beta-MoGe2 (I4/mmm), Ta substituting for Mo, 1 in 9 by DFT-r2SCAN => ΔE_sub 0.00 eV
HMnNiO3 (Cmc2_1, #36), Al_{Mn}, 1 in 4 by DFT-PBEsol => ΔE_sub -3.13 eV
Ru2CoAl3 (P-3m1), Ag substituting for Ru, 1 in 12 by DFT (LDA) (remark: doubtful: it includes the strain energy of another functional's geometry) => ΔE_sub 0.55 eV
Ba2Au5Ag5 (Pmmm, #47), Ca_{Ba} (next to 12 Ag and 6 Au), 1 in 4 by MS-PBEl (remark: doubtful: it includes the strain energy of another functional's geometry) => ΔE_sub -0.04 eV
HfPtNi4 (F-43m, #216), Cu_{Pt}, 1 in 4 by DFT-PBEsol => ΔE_sub 0.91 eV
WMoGeSi3 (P4/mmm, #123), Fe_{W} (next to 2 Ge and 8 Si), 1 in 8 by DFT-PBEsol => ΔE_sub 1.02 eV
BaWO4 (C2/c, #15), S_{O}, 1 in 16 by DFT-r2SCAN => ΔE_sub 3.06 eV
Mg3Y2Cu (R-3m, #166), Ag_{Cu}, 1 in 4 by DFT-PBEsol => ΔE_sub -0.59 eV